Calculations on orthorhombic Ca₂PdIrIn intermetallic (space group Pmmn) (Pmmn configuration, 100% heteroatomic pairs) with r2SCAN yield a calculated band gap of 0.0 eV.

Calculations on rhombohedral indium aluminum antimonide In₆AlSb₇ (space group R3m) (-1% axial strain in the [0001] direction) with r2SCAN yield an atomic volume of 34 A^3/atom.

Calculations on monoclinic Ba₂C₂Cl (space group C2/c) with HSE06 yield an average DOS within approximately ±0.2 eV of the Fermi level of 0.343 states/eV per atom.

With HSE06, we obtain for tetragonal V₂Al intermetallic (space group I4/mmm) a lowest optical-branch frequency at the BZ center (negative for an imaginary mode) of 284.2 1/cm.

With HSE06, we obtain for trigonal zirconium chromium gallium carbide ZrCrGaC (space group P3m1) a calculated band gap of 0.0 eV.

With HSE12s, we obtain for monoclinic Sr₂SOCl₂ (space group C2) a calculated direct band gap of 3.979 eV.

Calculations on monoclinic TaNb₂Ru₈Co intermetallic (space group Cm) with MACE-MPA-0 (machine-learned potential) yield an arithmetic mean of the Voigt and Reuss shear moduli of 102.1 GPa, a polycrystalline Young's modulus (Hill) of 270.5 GPa, a Poisson's ratio from the Hill-averaged bulk and shear moduli of 0.325, an aggregate compressional wave velocity V_P of 5.826 km/s, a S-wave velocity of the polycrystalline material of 2.967 km/s and an elastic Debye temperature θ_D of 403.8 K.

With r2SCAN, we obtain for MnIr2Al3 (space group P4/mmm) (-1.2% biaxial strain in the (110) plane) (remark: doubtful) an E(ε) − E(0) of 4.160 meV per atom and a ⟨σ_∥⟩ (tension positive) of -4.212 GPa.